Simulation summary

the reaction COOH* → CO2* + H* on Mo(110); r2SCAN+rVV10//rev-vdW-DF2 (remark: the same calculation in rev-vdW-DF2 missed its lab check); activation barrier from the adsorbed reactant: 0.79 eV
the reaction cyclo[C(C(C)2)CHCHC(CH2)CHCH]* → cyclo[C(CC)CHCHC(CH2)CHCH]* + C* on Ru(0001); rev-vdW-DF2 (remark: this method missed its lab check); activation barrier from the adsorbed reactant: 1.06 eV
CH3C(C)OH* → CH2C(C)OH* + H* on Rh(211); r2SCAN+rVV10//rev-vdW-DF2 (remark: the same calculation in rev-vdW-DF2 missed its lab check; the slab's lower magnetic state isn't used); activation barrier from the adsorbed reactant: 0.29 eV